DFT results

TASK gives MoSTe [R3m] (at 1 GPa) a hole effective mass (harmonic mean over directions) of 0.728 m_e.

GGA-PBE predicts that KLaHf2O6 [Pmm2] (remark: doubtful) has a hole effective mass (harmonic mean over directions) of 2.115 m_e.

GGA-PBEsol gives ordered Al0.125Sc0.125Ga0.75N [C2/m] (remark: doubtful) a hole effective mass (harmonic mean over directions) of 0.451 m_e.

GGA-PBE predicts that ordered PbS0.2Te0.8 [R3m] has a hole effective mass (harmonic mean over directions) of 0.765 m_e.